Computed values

Formula, Space group, Functional, g(EF) [per eV per atom]
La5Si2, C2/c, r2SCAN meta-GGA, 0.96
GdB2C2, #127, r2SCAN meta-GGA, 0.17
Hf4AlGe, I422, r2SCAN meta-GGA, 0.58
Y2Ag2Au, I4/mmm, r2SCAN meta-GGA, 0.54